Computed values

Crystal	Symmetry	Method	Density of states within about 0.2 eV of the Fermi level [states/eV per atom]	Mean Fermi velocity [10⁵ m/s]
TlPb	R-3m	LDA	0.439	11.72